Computed values

compound & space group & functional & result & lab value \\
\hline
AgCrZrSe₄ & #74 & r2SCAN & energy above the ground-state hull 14 meV per atom; cohesive energy per atom 4.16 eV atom⁻¹; mass per unit volume 5.66 g/cm^3 & - \\
K₂PbP₄O₁₂ & #82 & r2SCAN & energy above the ground-state hull 0.0 meV per atom; cohesive energy per atom 5.08 eV atom⁻¹; mass per unit volume 3.53 g/cm^3; formation energy E_f calculated with spin–orbit coupling (SOC) -2.316 eV atom⁻¹ & density = 3.524 g/cm³ (tetragonal, X-ray diffraction) \\